Simulation summary

Calculations on a (10-14)-oriented O3-type KCrO2 surface (O termination above KCr, from the bulk band edges) with HSE06 yield an ionization energy of 3.83 eV. Calculations on a (102)-oriented Al4C2SeS surface (I-4, tetragonal) (Al termination above Al2C2SeS, from the bulk band edges) with HSE06 yield an ionization energy of 6.21 eV. Calculations on a (001)-oriented La15GdO24 surface (C2, monoclinic) (La4O6 termination above LaO3, from the bulk band edges) with r²SCAN yield an ionization energy of 4.41 eV. With r²SCAN, we obtain for a (110)-oriented BaTe2O6 surface (Cmcm, orthorhombic) (O (out of BaO) termination above Te, 2 O, Ba (out of BaO) and 2 O, from the bulk band edges) an ionization energy of 5.99 eV. With HSE06, we obtain for the (100) surface of BaYAgO3 (P21/m) (ending in Ba over O, from the bulk band edges) an ionization energy of 2.35 eV. With HSE06, we obtain for the (001) surface of ZrS (I41md) (ending in S over Zr, from the bulk band edges) an ionization energy of 4.39 eV. With r²SCAN, we obtain for a (01-1)-oriented CaH4As2O8 surface (P-1, triclinic) (H (out of HO) termination above O (out of HO), O, half a layer of H, As, H (out of HO), O, O (out of HO) and O, from the bulk band edges) an ionization energy of 7.51 eV. With HSE06, we obtain for a (0001)-oriented VFe4AlSi2 surface (R-3m, rhombohedral) (Fe termination above Si, from the bulk band edges) an ionization energy of 3.93 eV. Calculations on a (011)-oriented Sr(VO)2(AsO4)2 surface (P2_12_12_1, orthorhombic) (OAs (out of OAs2) termination above 2 O (out of O5As) and OAs, from the bulk band edges) with HSE06 yield an ionization energy of 7.77 eV. With r²SCAN+rVV10, we obtain for a (023)-oriented GeNTe surface (C2/m, monoclinic) (N termination above N, N, half a layer of Te and N, from the bulk band edges) an ionization energy of 4.25 eV. Calculations on a (11-26)-oriented Li7NbO6 surface (R3, rhombohedral) (O termination above LiO, from the bulk band edges) with r²SCAN yield an ionization energy of 5.39 eV. With r²SCAN, we obtain for a (101)-oriented Sr2Cu2ZnO2S2 surface (I4/mmm, tetragonal) (half a layer of ZnO termination above S, from the bulk band edges) an ionization energy of 4.10 eV. With r²SCAN+U+rVV10, we obtain for a (20-1)-oriented CsTiBr3 surface (C2/m, monoclinic) (half a layer of Br termination above Ti, from the bulk band edges) an ionization energy of 5.38 eV. With r²SCAN+rVV10, we obtain for a (100)-oriented HfSe2S surface (P2_1/m, monoclinic) (Se termination above Hf, from the bulk band edges) an ionization energy of 5.42 eV. Calculations on a (010)-oriented RbLiF2 surface (C2/c, monoclinic) (2 Rb termination above F, from the bulk band edges) with r²SCAN yield an ionization energy of 6.44 eV. Calculations on the (001) surface of Ti3Pt4Bi2Sb2 (I-42m) (ending in half a plane of TiBi2 over 2 Pt, from the bulk band edges) with HSE06 yield an ionization energy of 4.41 eV. With HSE06, we obtain for a (01-12)-oriented Ba3Sc4O9 surface (R-3m, rhombohedral) (O termination above Ba, from the bulk band edges) an ionization energy of 5.08 eV. Calculations on a (100)-oriented Ag2GeTeS2 surface (Imm2, orthorhombic) (Ag2GeTeS2 termination above Ag2GeTeS2, from the bulk band edges) with HSE06 yield an ionization energy of 5.61 eV. Calculations on a (0001)-oriented Bi4In2S9 surface (P-3c1, trigonal) (Bi termination above 3 S and Bi, from the bulk band edges) with r²SCAN+rVV10 yield an ionization energy of 4.74 eV. With r²SCAN+rVV10, we obtain for a (110)-oriented AgGaGeSe4 surface (I-4, tetragonal) (AgGaSe2 termination above Se, from the bulk band edges) an ionization energy of 6.49 eV. Calculations on a (001)-oriented SnV4O12 surface (C2, monoclinic) (O termination above half a layer of V and O, from the bulk band edges) with r²SCAN yield an ionization energy of 9.02 eV. Calculations on the (111) surface of low-temperature monoclinic BaBiO3 (P21/c) (ending in 2 O over 2 O and O, from the bulk band edges) with HSE06 yield an ionization energy of 5.03 eV. With HSE06, we obtain for a (101)-oriented BaAg2O2 surface (I4_1/amd, tetragonal) (half a layer of Ag termination above BaO, from the bulk band edges) an ionization energy of 4.47 eV. With HSE06, we obtain for a (10-1)-oriented Ca3Ge2P4 surface (P2_1/c, monoclinic) (Ge termination above GeP, from the bulk band edges) an ionization energy of 4.39 eV.